Calculated properties

| crystal | space group | case | functional | remark | result |
|---|---|---|---|---|---|
| SrMg₂CrN₄ | Pmn2₁ | - | HSE06 hybrid DFT | - | theoretical widest band gap in the vicinity of the Fermi level 2.800 eV; theoretical occupied-unoccupied gap 2.800 eV |
| Nb₁₄VSn | P4/mmm | tantalum-for-niobium substitution (site 3 of 5), 1 of 28 replaced | r2SCAN+SOC | - | substitutional energy 0.06 eV |
| YZr₂N₃ | P3̄m1 | (112̄0) face, 9.8 Å thin film | DFT-LDA | - | DOS within ~0.2 eV of E_F 0.370 states/eV per atom |
| Co₄CuSe₈ | F4̄3m | - | DFT (PBEsol) | - | softest optical mode frequency at q = 0 (negative if unstable) 79.79 cm-1 |
| Ca₂AgZn₄Ge₃ | P4̄m2 | - | HSE06 hybrid DFT | - | DOS within ~0.4 eV of E_F 0.217 states/eV per atom |
| Ru₃NiAl₆ | Amm2 | neutral ruthenium monovacancy (next to 9 Al, 1 Ni and 4 Ru), 30-atom supercell, elemental reference states | DFT-LDA | doubtful: it includes the strain energy of another functional's geometry | defect formation energy 2.08 eV |
| Hf3NbS8 | P-3m1 | neutral S vacancy (site 2 of 4), 36-atom cell | r2SCAN+D3(BJ) | - | average outward breathing displacement of the defect's nearest neighbours 0.400 Å; maximum host-atom displacement 0.432 Å |
| MgCd2ZnO4 | C2/m | - | r2SCAN+rVV10 | doubtful: it includes the strain energy of another functional's geometry | E_form -1.76 eV per atom |
| Cu2CdGeTe4 | I-42m | Mn substituting for Cd, 1 in 5 | DFT (PBEsol) | - | substitutional energy 0.93 eV |
| Ca₃SO₅ | Imm2 | - | DFT (PBEsol) | doubtful | direction-averaged hole mass m_h (harmonic mean) 4.062 m_e |
| FrNa₂SbS₄ | I4̄2m | (100) face, 3.7 Å thin film | DFT (PBEsol) | - | ionisation energy 5.66 eV |
| PtPdNi₂Si₂Ge₂ | Pm | - | MACE-MPA-0 (machine-learned potential) | - | polycrystalline transverse sound velocity 2.524 km/s; Debye temperature from elastic constants 346.3 K |
| Na₃Sn₂F₆Cl | R3̄c | lead-for-tin substitution, 1 of 4 replaced | r2SCAN+rVV10 | doubtful: it includes the strain energy of another functional's geometry | substitutional energy 0.03 eV |
| PtPdS₄ | P2₁/c | iodine-for-sulfur substitution (next to 2 Pd and 1 S), 6.25% I substitution | HISS | - | theoretical widest band gap in the vicinity of the Fermi level 1.626 eV; theoretical occupied-unoccupied gap 1.626 eV; total spin magnetic moment of the cell 1 μ_B; maximum site-projected spin moment 0.498 μ_B |
| CuHg₂GaTe₄ | I4̄2m | - | LAK | doubtful: it includes the strain energy of another functional's geometry | E_form -0.18 eV per atom |
| ordered CuCNSe₀.₇₅S₀.₂₅ | R3m | - | TPSS | doubtful: it includes the strain energy of another functional's geometry | E_form 0.25 eV per atom |